Formula & Case & Functional & Remark & eff. coordination no., cation layer 1 from the higher-vacuum-level side & eff. coordination no., cation layer 2 from the higher-vacuum-level side & eff. coordination no., cation layer 3 from the higher-vacuum-level side & eff. coordination no., cation layer 4 from the higher-vacuum-level side & eff. coordination no., cation layer 5 from the higher-vacuum-level side & eff. coordination no., cation layer 6 from the higher-vacuum-level side \\
\hline
m-Hf$_{0.5}$Zr$_{0.5}$O$_2$ (110) slab in vacuum (P21/c, 8 cation layers) & alternating Hf and Zr planes, 1 HCl adsorbed per 38 Å² cell on each surface & r²SCAN+rVV10 & not checked against measurements; sensitive to the arrangement of H & 5.9 & 6.7 & 6.7 & 6.7 & 6.7 & 6.7 \\